HSE12s run on trigonal SnTe2 [P-3m1], Te_i^{0}, simulation box of 27 atoms (remark: doubtful: the cell, or its vacuum, may be too small for this result) finished: DOS within ~0.4 eV of EF = 0.437 states/eV per atom
r2SCAN meta-GGA run on tetragonal MoCoNi2 [I4/mmm], H_i^{0}, 36-atom supercell, referenced to the pure elements finished: E_form = 0.10 eV
HSE06 hybrid DFT run on ScHfZr2 [Pnma], Ti substituting for Zr (site 2 of 2), 1 in 16 finished: substitutional energy = 0.28 eV
MACE-MPA-0 (machine-learned potential) run on Al2PAs [R3m], neutral P-on-As antisite (site 2 of 4), 48-atom cell, from the pure elements finished: E_form = -0.36 eV